We ran r2SCAN meta-GGA on η2-CuAl and found that its mean interband contribution to Im ε between 800 and 2500 nm is 19.6, its mean absorption cross section per unit volume of a small sphere in water at wavelengths from 700 to 1350 nm is 6.3 μm² per μm³ and its mean absorption cross section per unit volume of a small sphere in water at wavelengths from 400 to 700 nm is 10.7 μm² per μm³.

We ran Boltzmann equation in r²SCAN+U on Tl2Cu3(SeO3)6 [P-1, No. 2] (remark: without scattering by spins) and found that its κL,max/κL,min at 300 K from the r²SCAN+U phonon BTE is 2.46, its lowest directional κL at 300 K (r²SCAN+U) is 0.85 W/(m K) and its directionally averaged κL at 300 K (BTE, r2SCAN+U) is 1.34 W/(m K).

We ran Boltzmann equation in r²SCAN+U on MgMnO3 [R-3] and found that its κC/(κP + κC) at T = 300 K (r2SCAN+U phonon BTE) is 1.37 % and its mode-averaged phonon linewidth normalized by frequency at 300 K in r2SCAN with a Hubbard U correction is 0.8 %.

When Sr2GeO4 [P21/c] is calculated with HSE06 hybrid DFT, the computed lowest direct bandgap is 5.52 eV.

When FeTi3S6 [P-31c, No. 163] is calculated with r2SCAN meta-GGA, the formation energy per atom is -1.34 eV atom⁻¹.

When Mo2C [P-31m] is calculated with phonons alone in PBEsol, at 300 K, the electronic mean free path ℓ at T = 300 K is 2.6 nm.

When Cd2MnS3 [Cm, No. 8] is calculated with r2SCAN meta-GGA, the calculated density is 4.32 g/cm³, the decomposition energy ΔEd (compound minus competing phases) is 13 meV per atom and the cohesive energy is 3.27 eV atom⁻¹.

We ran strained cells' stresses (r²SCAN+rVV10) on Bi4Ga2S9 [P-3c1, No. 165] and found that its longitudinal elastic constant supplied to AMSET is 102 GPa.

When TiV3O9 [C2/m, No. 12] is calculated with r²SCAN+U (remark: without LO-TO splitting), the maximum zone-center phonon frequency (no LO-TO splitting) is 1076 cm-1.

When B20 RuGe [P213] is calculated with HSE06, harmonic, the E_ZPE from HSE06 phonons is 38.2 meV per atom, the phonon ω_min over cell-doubling q (HSE06, < 0 if imaginary) is 104 cm-1, the HSE06 maximum phonon frequency ω_max is 329 cm-1, the average force constant of germanium (HSE06) is 205 N/m and the average vibrational frequency of Ge (HSE06) is 207 cm-1.

We ran r²SCAN+rVV10 on LiInGe2O6 [C2/c] and found that its net spin moment is 0.00 Bohr magnetons per atom.

When TlPb3Se4 [Cmmm] is calculated with r²SCAN+rVV10, the bulk modulus B0 is 51 GPa.

When Hf2ZrN4 [Pnma, No. 62] is calculated with r2SCAN meta-GGA, the calculated density is 9.99 g/cm³, the decomposition energy ΔEd (compound minus competing phases) is 19 meV per atom and the cohesive energy is 7.20 eV atom⁻¹.

We ran r2SCAN meta-GGA on the (100) surface of Yb2ZnSe4 [Fd-3m] and found that its surface energy is 0.48 J m-2.

We ran r²SCAN+rVV10 on AuGeTe [Pca21] and found that its calculated density is 9.49 g/cm³, its decomposition energy ΔEd (compound minus competing phases) is 24 meV per atom, its cohesive energy is 3.49 eV atom⁻¹ and its DOS at EF is 0.47 per eV per atom.

We ran r2SCAN meta-GGA on Heusler Ni2MnGe [Fm-3m] and found that its calculated density is 8.48 g/cm³, its decomposition energy ΔEd (compound minus competing phases) is 27 meV per atom, its cohesive energy is 4.38 eV atom⁻¹ and its DOS at EF is 0.52 per eV per atom.